DFT results

[rev-vdW-DF2] calcium tin antimonide (Ca5Sn2Sb) (Fmmm, #69), Pb substitutional on Sn, 1 out of 8 (remark: doubtful: it includes the strain energy of another functional's geometry): substitution energy = 0.45 eV